Calculated properties

crystal	system	theory	remark	defect level (+1/0) above EV of a-InGaZnO₄ [eV]
C substituting for O near the a-SiO₂/a-InGaZnO₄ interface	1.2 angstroms inside the SiO₂ (amorphous) from interface 1	DFT-r2SCAN	one site in one model; a metastable level in HSE06; the same calculation in HSE06 missed its lab check	1.02